DFT results

formula & symmetry & system & method & result \\
\hline
cubic AlFe$_2$V & Fm$\bar{3}$m, no. 225 & -4.5% uniaxial strain along [001] & r2SCAN & atomic volume 11.0 Å³/atom \\
trigonal Al$_4$As$_5$Ga$_2$N & P3m1, no. 156 & - & r2SCAN & theoretical smallest direct gap 0.165 eV \\
trigonal B$_8$N$_5$P$_3$ & P3m1, no. 156 & - & r2SCAN+D3(BJ) & lattice constant a 2.554 Å; unit-cell parameter c 29.34 Å; density 2.500 g/cm³; mean nearest-neighbour (NN) spacing 1.631 Å \\
FePb2TaO6 & Pmm2 & - & PBE & density 9.302 g/cm³; mean nearest-neighbour (NN) spacing 2.061 Å; lattice constant a 3.980 Å; lattice parameter b 8.270 Å; unit-cell parameter c 4.052 Å; average nearest-neighbor distance at the 6-coordinate Fe site 2.059 Å \\